Simulation summary

Q: What does r2SCAN give for Ta₆IrAu (Pm3̄)?
A: The shear modulus μ is 111 GPa and the modulus of elasticity in tension is 288 GPa.

Task: estimate the r²SCAN, harmonic result for MgCo₂Be₈Si (P4̄m2).
Answer: minimum optical phonon frequency at q = 0 (r2SCAN, imaginary given as negative) 186 1/cm, highest Γ-point phonon frequency without LO-TO splitting (r2SCAN) 898 1/cm, ω_min at cell-doubling q-points (r2SCAN, negative if imaginary) 142 1/cm, largest imaginary phonon frequency (r2SCAN, given as negative, 0 if none) 0 1/cm, r²SCAN maximum phonon frequency ω_max 898 1/cm and average phonon frequency (r2SCAN) 459 1/cm

Task: estimate the r2SCAN result for ScV2Ge (P4mm).
Answer: crystallographic density D_x 5.55 g/cm^3, energy above the lowest-energy combination of other phases 267 meV atom⁻¹, cohesive energy per atom 4.57 eV per atom and density of states at the Fermi level 0.47 per eV per atom

Task: estimate the HSE06 result for AlP3O6F6 (R-3c).
Answer: calculated E_g^dir 7.93 eV

Task: estimate the r2SCAN result for Rh4O3 (P-4m2).
Answer: ΔE_f -0.56 eV per atom

Q: What does r²SCAN+rVV10 give for SrCdInSb₂ (R3̄m)?
A: The ΔE_f is -0.62 eV per atom.

Task: estimate the r²SCAN+U fit to orders result for double perovskite Nd₂CoMnO₆ (transition: Curie).
Answer: T_C^MFA (total-energy mapping) 311 K, Curie–Weiss temperature Θ_CW from exchange parameters fitted to magnetic orderings 311 K, magnon band width W_mag (fit to spin configurations) 113 meV and spin stiffness D (fit to magnetic orderings) 110 meV Å²

Task: estimate the PBEsol result for Ca₂CuNiN₂ (P4₂/mnm).
Answer: crystallographic density D_x 4.37 g/cm^3, energy above the lowest-energy combination of other phases 33 meV atom⁻¹ and density of states at the Fermi level 0.34 per eV per atom

Task: estimate the r²SCAN+rVV10 result for LuMnAsTe (P4/nmm).
Answer: ΔE_f -0.98 eV per atom

Task: estimate the r2SCAN result for BaBiSnF₇ (P4/nmm).
Answer: total magnetic moment per atom 0.00 Bohr magnetons per atom

Task: estimate the HSE06 result for Ga₅As₃P₂ (Imm2).
Answer: cell volume per atom 21.9 Å^3/atom

Q: What does r2SCAN give for Y₃NiBSe₇ (P6₃)?
A: The crystallographic density D_x is 5.59 g/cm^3, the energy above the lowest-energy combination of other phases is 47 meV atom⁻¹ and the cohesive energy per atom is 4.85 eV per atom.